Simulation summary

Compound  Symmetry  Case  Functional  Remark  Result
cubic DyHg  No. 221  -  MS0  -  density of states within about 0.2 eV of the Fermi level 4.381 states/eV per atom; mean Fermi velocity 1.032 10⁵ m/s; spin polarisation near the Fermi level -87.34 %; largest spin moment on one atom 4.473 μB
tetragonal Pd3CuGa2 (1 0 1) surface  No. 123  11.7 Å thick film  HISS+SOC  -  density of states within about 0.2 eV of the Fermi level 0.255 states/eV per atom
tetragonal Rh2Pt  No. 139  -  PBEsol  -  density of states within about 0.2 eV of the Fermi level 1.517 states/eV per atom; mean Fermi velocity 4.410 10⁵ m/s; shear modulus (Hill average) 146.7 GPa; Young's modulus (Hill average) 377.3 GPa; elastic constant C11 518.9 GPa; elastic constant C12 151.8 GPa
tetragonal Y3Co2Ni (1 1 0) surface  No. 123  7.0 Å thick film  r2SCAN  -  density of states within about 0.2 eV of the Fermi level 0.696 states/eV per atom; spin polarisation near the Fermi level -13.36 %; largest spin moment on one atom 1.544 μB
hexagonal IrAl3  No. 194  -  PBEsol  -  density of states within about 0.2 eV of the Fermi level 0.238 states/eV per atom
Al2Cu  -  (010) thin film, ~8 Å thick ({110} of the parent cubic lattice)  HSE06  doubtful  density of states within about 0.2 eV of the Fermi level 0.223 states/eV per atom
cubic RuRhAlSi (1 1 0) surface  No. 216  4.2 Å thick film  LDA  doubtful  density of states within about 0.2 eV of the Fermi level 0.749 states/eV per atom
rhombohedral La2Pd6B  No. 166  -  r2SCAN+SOC  -  density of states within about 0.2 eV of the Fermi level 0.287 states/eV per atom
tetragonal Pt4Au (1 1 0) surface  No. 87  13.3 Å thick film  optPBE-vdW  -  density of states within about 0.2 eV of the Fermi level 1.500 states/eV per atom
FeIn2Se4  I-42m  -  LDA  -  density of states within about 0.2 eV of the Fermi level 0.518 states/eV per atom; spin polarisation near the Fermi level -99.64 %; largest spin moment on one atom 3.398 μB
LaPt3Sb  I4mm  (100) surface, 8.3 Å film  r2SCAN  -  density of states within about 0.2 eV of the Fermi level 0.585 states/eV per atom
orthorhombic Mg2Y2Cu  No. 72  -  WC  -  density of states within about 0.2 eV of the Fermi level 0.830 states/eV per atom